DFT results

| formula | space group | system | method | remark | result | lab value |
|---|---|---|---|---|---|---|
| ScSi<sub>2</sub>TaO<sub>8</sub> | No. 119 | - | LAK | - | calculated energy gap 4.5 eV | - |
| Ba<sub>3</sub>ZnP<sub>2</sub>O | No. 123 | - | MACE-MPA-0 (machine-learned potential) | - | shear modulus (VRH average) 13.26 GPa; polycrystalline Young's modulus (Hill) 35.08 GPa; elastic stiffness constant C<sub>11</sub> 51.75 GPa; elastic stiffness constant C<sub>12</sub> 19.45 GPa; elastic stiffness constant C<sub>13</sub> 11.61 GPa; elastic stiffness constant C<sub>33</sub> 123.5 GPa | - |
| Bi<sub>2</sub>Se<sub>2</sub>Te | - | nanosheet, isotropic in-plane strain of +1% | MACE-MPA-0+D3(BJ) (machine-learned potential) | - | minimum optical phonon frequency ω<sub>min</sub> at the Γ point (imaginary modes negative) 40.98 cm⁻¹ | - |
| B<sub>2</sub>NSb | No. 156 | +1% biaxial strain parallel to (0001) | PBE | - | lattice constant a 3.261 Å; lattice constant c 5.385 Å; density 5.271 g/cm^3; mean distance to the closest neighbouring atom 1.801 Å; shortest N nearest-neighbour distance 1.544 Å; maximum distance from N to its first-shell neighbors 1.544 Å | - |
| SrAl4 | I4/mmm | - | r2SCAN | - | atomic volume 22 A^3/atom | - |
| chromium phosphate (CrPO<sub>4</sub>) | - | nanosheet | PBE | doubtful | largest local magnetic moment (spin contribution) 2.735 μ_B | - |
| InBN<sub>2</sub> | No. 187 | - | PBEsol | without LO-TO splitting | highest phonon wavenumber at q = 0 (without LO–TO splitting) 812 cm⁻¹ | - |
| Ti<sub>2</sub>NbVN<sub>4</sub> | No. 160 | +1.5% biaxial strain parallel to (10-10) | PBEsol | - | lattice strain perpendicular to the (10-10) planes -1.138 % | - |
| InSbI<sub>6</sub> | No. 146 | - | PET-MAD-S 1.6+D3(BJ) (machine-learned potential) | - | atomic volume 40 A^3/atom | - |
| ZrTa4W3C8 | R3m | -0.8% biaxial strain in the (0001) plane | PET-MAD-S 1.6 (machine-learned potential) | - | atomic volume 11 A^3/atom | - |
| CdZnIn<sub>4</sub>O<sub>8</sub> | No. 216 | - | LDA | doubtful | reciprocal of the direction-averaged inverse hole effective mass 1.640 m_e | - |
| cubic lanthanum aluminate | - | - | WC | doubtful: it includes the strain energy of another functional's geometry | heat of formation -3.4 eV/atom | La2Al2O6 (R-3c): formation enthalpy -3588 kJ/mol (298 K) |
| ScInN2 | P4/mmm | - | HSE06 | - | calculated direct band gap 2.116 eV | - |
| GeSi<sub>7</sub>C<sub>8</sub> | No. 156 | - | PET-OMat-S (machine-learned potential) | - | atomic volume 11 A^3/atom | - |
| MgZnGeO<sub>4</sub> | No. 24 | under uniaxial strain of +2.4% in the [010] direction, other dimensions fixed | PBE | - | strain energy 2.412 meV atom⁻¹; applied uniaxial stress (σ > 0 for tension) 2.996 GPa | - |
| SnSiO<sub>4</sub> | No. 65 | -0.75% biaxial strain parallel to (010) | PBEsol | - | strain energy 2.843 meV atom⁻¹; avg. in-plane stress (+ = tension) -5.653 GPa | - |